vitreous Zn2SiO4, reaction Si-O + NH3 → Si-NH2 + H-O of one molecule with one Si-O bond, at one 1.63 Å bond picked as typical, with the attacked Si bonded to 4 O, and the leaving O to 1 Si and 2 Zn at angles of 124° and 129° to the bond by r²SCAN+rVV10 (remark: this method missed its lab check on reaction energies; a learned potential made the glass; other bonds change too; the search is unsure in glasses with a metal; the attacked bond doesn't fully break; counted from a lower form of the glass) → E(product) − E(empty glass) − E(free molecule) 1.38 eV
H3PO4 attack on an AlF2(H2O)-NHAl(OH)2(H2O) cluster representing AlN with Al–N bond rupture in aqueous medium, 3 further explicit waters, etchant at 1 mol/L, a path on which the metal first binds the new group by ωB97M-V/SMD//B3LYP-D4 (remark: this method missed its lab check; no saddle was found, so a constrained structure stands in for it; includes the metal's uptake of water; the metal may hold too few waters; forms with a further bridge, which can be much lower, were left out) → G_rel(TS2) at 25 °C (Al–N bond rupture, isolated reactants = 0) 3.0 kJ/mol
rutile germanium(IV) oxide, Ir_Ge defect, net spin 2 μB at charge +1 and 1 μB at charge 0 by r²SCAN + one-dimensional multiphonon theory with HSE06 coupling (remark: other routes probably dominate; depends on where the coupling is taken; such values missed their lab check badly, and real capture can be far faster) → direct multiphonon-emission cross section for valence-band hole capture at room temperature, q = 0 1.4e-19 cm²
C on Si's site with added H near the interface of pseudomorphic Si0.75Ge0.25 on Si(001), 3.4 Å into the Si from interface 1 by HISS (remark: one site in one model; the same calculation in HSE06 missed its lab check) → (+1/0) charge transition level above the VBM of Si0.75Ge0.25 0.05 eV, (0/-1) charge transition level above the VBM of Si0.75Ge0.25 1.09 eV
a-Ga-Zn-O (cation ratio Ga:Zn = 1:2), O atom (bonded to 1 Ga and 3 Zn; 3.34 Å from the defect) at an O vacancy holding one H (charge -1; as H on metal; the missing O was bonded to 3 Ga; nearest metals Ga at 1.5 Å, Ga at 1.9 Å, Ga at 2.0 Å, Zn at 2.5 Å and Zn at 3.4 Å) by r²SCAN (remark: not checked against measurements; a learned potential made the glass; it may ionize in a larger cell; metals trap two of the electrons, and in HSE06 such forms are almost never as stable as charge +1; without the cell's charged background, about 0.2 eV higher per unit of positive charge; with the core hole its sign may differ) → ΔE_B(O 1s, initial state) with respect to the pristine-film O average -0.37 eV, O 1s BE shift (initial state only, same atom, defective minus pristine) -0.46 eV
a 3-atom Mg cluster on Si(111), with one CH3 on each top Si atom, unreacted with the surface by PBEsol (remark: the same calculation in r2SCAN+rVV10 missed its lab check) → E(heaped or upright) − E(flat-lying) 0.10 eV
aluminium nitride (AlN), Ga_Al-N_i, charge +2, spin 1/2, about C1 symmetry, nucleus: N with 1 N at 1.18 Å and 1 Al at 1.94 Å, part of the defect and with the most spin by HSE06 → isotropic hyperfine parameter A_iso of ¹⁴N 20.0 MHz, nitrogen-14 anisotropic hyperfine parameter (A∥ − a)/2 32.6 MHz, ¹⁴N nuclear quadrupole coupling constant 5.12 MHz, asymmetry parameter of the electric-field-gradient (EFG) tensor 0.04, integrated spin magnetization in the atom's Voronoi volume 0.571 electrons, net s-electron spin within the atom's projector augmented-wave sphere 0.013 electrons
a 2-atom Mo cluster on bare hexagonal La2O3(0001), lowest flat-lying form by r²SCAN+rVV10 → minimum Mo-Mo interatomic distance in the cluster 2.01 Å, minimum distance to surface O atoms 2.11 Å, overall charge state of the cluster from Bader charge analysis 0.33 e, Σm_Hirshfeld over the cluster atoms (spin only) 0.0 μ_B, energy to detach the cluster from the support with its shape held frozen (positive if bound) 2.31 eV
a-SiO2 surface at a coverage of 4.1 OH/nm², band of the Hf-N stretch of N bonded to two C and Hf (mixed with the skeletal bend at N bonded to two C and Hf; the lower in wavenumber of 2 such; one mode per cell) at the reacting site before the step O-H* + O-Hf(C5H5)(NMe2)2* → (O)2Hf(C5H5)(NMe2)* + HNMe2 (earlier: HfCp(NMe2)3 binds at O-H and loses NMe2 as HNMe2), 1.5 nm² cell by r²SCAN+rVV10 (remark: one small patch, and a learned potential made the glass) → relative weight of the specified vibration in the band 46 %
rearranged form of amorphous Si3N4 with NH2 and NH, one impact of a neutral 35 eV Ar atom, incident along the normal, aimed at a point 0.1 Å from the middle of the widest gap between the top atoms, on a line that passes 1.87 Å from H 2.1 Å below the top and 0.54 Å from N 3.1 Å below the top, slab at 0 K, depths below the host's highest atom, negative above it by r²SCAN molecular dynamics (remark: one trajectory, not a mean; a learned potential made the glass) → nearest-neighbor distance of the projectile at t = 293.9 fs 2.59 Å, nearest-neighbor distance of the projectile at t = 349.9 fs 3.48 Å
3C-carborundum [F-43m], Fe_Si defect, 3C polytype, charge +1, spin 1/2, about D2d symmetry, nucleus: Si with 4 C at 1.88 to 1.92 Å, 3.09 Å from the atom with the most spin, mean of 4 alike by PBEsol on HSE06 geometries (remark: the ground state is unsure; may be spin-contaminated; not a gapped ground state in this method; the isotropic part lacks core polarization) → isotropic HFCC of ²⁹Si -14.3 MHz, anisotropic ²⁹Si hyperfine constant b (A∥ = a + 2b) -2.07 MHz
vacant O site in amorphous In–Ga–Sn oxide (In:Ga:Sn = 4:1:1), mean over sites by HSE06 (relaxed in HSE06) (remark: a learned potential made the glass; probably too shallow; leaves out levels buried in the valence band, so may be too shallow; some of its traps are shallow in r2SCAN, and may ionise in a larger cell) → occupied KS defect level relative to the CBM, charge state 0 -1.08 eV
monoclinic hafnium(IV) oxide, S_O-W_Hf, charge +1, spin 1/2, on the O site with 4 Hf at a mean 2.20 Å, about C1 symmetry, nucleus: O with 1 W at 1.95 Å and 2 Hf at 2.10 Å, 1.95 Å from the atom with the most spin by PBEsol on HSE06 geometries → a_iso(¹⁷O) 1.01 MHz, ¹⁷O anisotropic hfi parameter (A∥ − a)/2 -4.92 MHz, integrated spin magnetization in the atom's Voronoi volume 0.037 electrons
COOH on C2H5-precovered Ru(0001) (4.9 C2H5/nm²), 1.02 nm² cell by optB88-vdW//rev-vdW-DF2 (remark: the same calculation in rev-vdW-DF2 missed its lab check on clean surfaces; the layer has a lower arrangement that the search missed; the search may have missed a lower arrangement of the layer) → reaction energy to form it from the gases H2O, CH4 and H2 0.94 eV, adsorption energy difference from the bare surface (positive if weaker) -0.02 eV
Si-Br bond cleavage in Si(SiH3)3-Br (cluster model of halogen-etched Si) by aqueous HF2⁻, no further explicit waters, etchant at 1 mol/L, associative path by ωB97M-V/SMD//B3LYP-D4 (remark: this method missed its lab check; with so few waters the separated reactants lie too high, so the etchant seems too reactive) → E_elec rel. to isolated reactants (INT, adduct) -82.5 kJ/mol, electronic energy of the product complex relative to the isolated reactants -91.9 kJ/mol
clean InP(110), reaction AsH3(g) → AsH2* + H* (dissociative adsorption; AsH2 goes to the In atom and H to the P atom) at two top atoms that face each other across a trough (bare In and bare P), 1.47 nm² cell by r²SCAN+rVV10 → d(As–In) of the new bond in the product 2.64 Å, d(H–P) of the new bond in the product 1.41 Å